First-principles data

Bi2MgO6 (P42/mnm), Au_{Mg}, 1 out of 4 / MS-PBEl (remark: doubtful: it includes the strain energy of another functional's geometry) / ΔE_sub 6.38 eV
AsB6P5 (Cm), S_{P} (site 2 of 5), 1 out of 10 / PBEsol / ΔE_sub 1.54 eV
perovskite KO3Ta, Pb_{K}, 1 out of 8 / SevenNet-0 (machine-learned potential) / ΔE_sub 2.20 eV
CdGeN2 (I-42d), Ga_{Cd}, 1 out of 10 / PBEsol (remark: doubtful) / ΔE_sub -0.36 eV
Mg5Zn (Pmmm), Al_{Zn}, 1 out of 12 / r²SCAN / ΔE_sub 0.30 eV
suredaite (PbS3Sn), Al_{Sn}, 1 out of 8 / rVV10 / ΔE_sub -0.83 eV
Ag2SnSe3 (Fdd2), Cd substituting for Ag (site 1 of 3), 1 in 8 / LDA (remark: doubtful: it includes the strain energy of another functional's geometry) / ΔE_sub -0.37 eV
PtSi2 (Fm-3m), Al substituting for Pt, 1 in 16 / r²SCAN / ΔE_sub 3.17 eV